First-principles data

At the MACE-MPA-0 (machine-learned potential) level, neutral Vac(Co) (site 5 of 5) in orthorhombic TiTaRuCo₅ in Pmm2 (32-atom cell, μi = μi(pure element)) shows a formation energy of 1.90 eV.
At the r2SCAN+rVV10 level, neutral Vac(Pt) (site 3 of 5) in tetragonal HfMn₃Pt₁₂ in P4/mmm (32-atom cell, μi = μi(pure element)) (remark: doubtful: it includes the strain energy of another functional's geometry) shows a formation energy of 2.23 eV.
At the LDA level, a neutral La-on-Y antisite in Mg5LaY2 in I4/mmm (40-atom cell, from the pure elements) (remark: doubtful: it includes the strain energy of another functional's geometry) shows a formation energy of 0.02 eV.
According to optPBE-vdW, neutral Vac(Mo) (site 3 of 3) in triclinic Hf₂TiMo₃N₆ in P1 (36-atom cell, μi = μi(pure element)) (remark: doubtful: it includes the strain energy of another functional's geometry) has a formation energy of 0.84 eV.
At the PET-OMAD-S+D3(BJ) (machine-learned potential) level, a neutral S vacancy (site 1 of 3) in Sn4S3Se4Te in Pm (24-atom cell, from the pure elements) shows a formation energy of 1.56 eV.
According to r²SCAN, neutral Vac(Tl) in trigonal LiTl₂GaF₆ in P3̄m1 (30-atom cell, μi = μi(pure element)) has a formation energy of 3.70 eV.
According to r²SCAN, neutral Pᵢ in monoclinic ordered Ga₀.₇₅Al₀.₂₅P₀.₆₂₅As₀.₃₇₅ in Pm (32-atom cell, μi = μi(pure element)) has a formation energy of 3.21 eV.
According to r2SCAN+SOC, neutral W(Ti) in tetragonal TiTa₂W₅ in I4/mmm (32-atom cell, μi = μi(pure element)) (remark: doubtful: it includes the strain energy of another functional's geometry) has a formation energy of -0.47 eV.